Within HISS, a Ge dangling bond (backed by two Ge and one O) with Sb in place of the Ge near the interface of HfO2 on Ge(001) (0.3 Å into the Ge from interface 2, the lower (001) face of Ge against HfO2) (remark: one site in one model; not checked against measurements) is found to have a passivation reaction energy (negative if exothermic) exchanging atoms with rhombohedral Sb and Ge (Fermi level at mid-gap of Ge) of -0.61 eV.